Computed values

Calculations on a lone Cu adatom on the Ga-alloyed Co(0001) surface, with Ga in 25% of top-layer sites with transition-state theory on RPBE (remark: not checked against measurements; the added element's arrangement is assumed) yield a surface-diffusion hop rate per path, lowest-barrier direction, 25 °C of 3.9e+06 s⁻¹, a surface-diffusion hop rate per path, lowest-barrier direction, 100 °C of 5.3e+07 s⁻¹, a surface-diffusion hop rate per path, lowest-barrier direction, 250 °C of 1e+09 s⁻¹ and a surface-diffusion hop rate per path, lowest-barrier direction, 400 °C of 5.3e+09 s⁻¹.
With rev-vdW-DF2//r2SCAN+rVV10, we obtain for the reaction O-SiH2I* + H → O-SiHI* + H2 (hydrogen abstraction by a radical; following O-H* + SiH2I2 → O-SiH2I* + HI; the grafted Si is bonded to one O of the surface) on α-cristobalite SiO2(101) with 4.9 single silanols per nm² (1.63 nm² cell) (remark: not checked against measurements; no saddle was found) an effective activation barrier E_eff (maximum height of any state above any preceding state, desorption included) of 0.09 eV.
With r2SCAN meta-GGA, we obtain for a Ga atom (neighbours O at 1.84, 1.86, 1.91 and 1.94 Å; nearest metal Ga at 2.81 Å; 3.99 Å from the defect) at an O vacancy (charge +1; the missing O was bonded to 1 Ga and 2 Zn; nearest metals Ga at 1.8 Å, Zn at 2.6 Å, Zn at 2.8 Å, In at 3.0 Å and Ga at 3.7 Å) in amorphous InGaZnO4 with a low mass density of 4.75 g cm⁻³ (remark: not checked against measurements; a learned potential made the glass; this method's Ga and In couplings were 30 to 70% too small in two measured radicals; the isotropic part lacks core polarization; this form is never the stable one in HSE06) a Fermi contact term of the ⁶⁹Ga nucleus of 33.4 MHz, a ⁶⁹Ga hyperfine tensor principal component with the smallest absolute value of 32.1 MHz, an intermediate-magnitude principal value of the ⁶⁹Ga hyperfine tensor of 33.2 MHz and a largest-magnitude principal value of the ⁶⁹Ga hyperfine tensor of 35.0 MHz.
With HSE06 on r2SCAN geometries, we obtain for an In atom (bonded to 5 O; 3.76 Å from the defect) at an O vacancy (charge +2; the missing O was bonded to 4 In; nearest metals In at 2.1 Å, In at 2.3 Å, In at 2.3 Å, In at 2.6 Å and Zn at 3.0 Å) in amorphous ternary oxide containing indium and zinc in a mole ratio of 1 to 1 (remark: such values missed their lab check, which had only other elements; a learned potential made the glass) a ¹¹⁵In NQCC (C_Q) of -205 MHz.
Calculations on the gas-phase protolysis Pt(MeCp)(CH3)3 + N2H4 → Pt(NH2NH)(CH3)3 + MeCpH (MeCpH: 1-methylcyclopentadiene) with ωB97X-D3(BJ) yield a Δ_rS(298 K, 1 bar) of 15.0 J/(mol K) and a ZPE contribution to the enthalpy of reaction of -4.3 kJ/mol.
Calculations on Ca-alloyed SrTiO3 perovskite with 2 Ca on the Sr sublattice per 8 formula units (one SQS realization, cell and positions fully optimized at 0 GPa, Pmm2, axes a_pc ≤ b_pc ≤ c_pc) with PBEsol on r2SCAN+rVV10 geometries (remark: not checked against measurements) yield an average Born effective charge of Ti along the a axis of 7.11 e, a ⟨Z*_bb⟩ of Ti of 7.07 e, a mean cc component of the Born effective charge tensor of Ti of 6.60 e, an average Born effective charge of O along the a axis of -3.21 e, a ⟨Z*_bb⟩ of O of -3.20 e and a mean cc component of the Born effective charge tensor of O of -3.06 e.
Calculations on a ligand-transfer intermediate in the gas-phase reaction SiCl4 + AlH3 → SiHCl3 + AlH2Cl (in the singlet state, with the new bonds and those yet to be cleaved) with r2SCAN-D4//ωB97X-D3(BJ) (remark: not checked against measurements) yield a ΔH_298 with respect to the isolated reactants of -4.8 kJ/mol.
With transition-state theory on r2SCAN+rVV10, we obtain for trimethoxy(phenyl)silane adsorbed on amorphous Si3N4 with 4.3 NH2 and 4.3 NH per 100 Å² of surface (1.16 nm² surface unit cell) (remark: not checked against measurements; one patch of a glass that a learned potential made; the reference surface relaxed to a lower form; the slab has a lower form) an Arrhenius parameter E_a of molecular desorption at 250 °C of 0.88 eV, a log10 of the desorption prefactor of the molecularly adsorbed species in s⁻¹ at 250 °C of 18.5, a log10 of the molecular desorption rate constant in s⁻¹ at 150 °C of 8.0, a log10 of the molecular desorption rate constant in s⁻¹ at 250 °C of 10.1, a log10 of the molecular desorption rate constant in s⁻¹ at 350 °C of 11.4 and a log10 of the molecular desorption rate constant in s⁻¹ at 450 °C of 12.4.
With HSE06+D3(BJ)//r2SCAN+rVV10, we obtain for a cluster of 2 Mo atoms on the bare (0001) surface of α-Al2O3 (most stable structure located, not reacted with the substrate) (remark: the same calculation in r2SCAN+rVV10 missed its lab check; the flat form isn't level) an average adatom–adatom binding energy per atom of the cluster, isolated-adatom reference (positive = attractive) of 1.26 eV, a detachment energy of one atom to an isolated adatom of 2.53 eV and an E_b/n relative to isolated gas-phase atoms (positive = bound) of 2.60 eV.
Calculations on 90° Shockley partial dislocation with an Zn interstitial in Si in Fd-3m (Burgers vector 1/6⟨112⟩, line along ⟨110⟩, glide plane (111), core structure: glide set, with the double-period reconstruction, one defect per 15.4 Å of line) with r2SCAN meta-GGA (remark: this method missed its lab check) yield a dislocation binding energy for a Fermi level 0.07 eV above the valence band maximum, positive if attractive of 0.75 eV and a dislocation binding energy for a Fermi level 0.59 eV above the valence band maximum, positive if attractive of 1.08 eV.
With r2SCAN-D4//ωB97X-D3(BJ), we obtain for the gas-phase dissociative ionization e⁻ + i-C4H10 → iPr⁺ + CH3 + 2 e⁻ (parent molecule: isobutane) a thermochemical threshold at 0 K of 10.70 eV.
Calculations on CH3CH2CH adsorbate on Ni-terminated δ-Ni2Si(100) (lattice axes b < a < c) with rev-vdW-DF2 yield a smallest bond length between C of the adsorbate and Si of the surface of 1.87 Å, a smallest bond length between C of the adsorbate and Ni of the surface of 2.01 Å, a r_max(C–H), adsorbate-internal bonds of 1.11 Å and a maximum C-C bond length within the adsorbate of 1.53 Å.